Calculated properties

TaFe$_2$Pt [I-4m2] | DFT (PBEsol) | lattice constant a 3.720 Å | lattice constant c 7.794 Å | density 15.01 g/cm³ | mean distance to the nearest neighbour 2.631 Å | shortest distance between two atoms 2.631 Å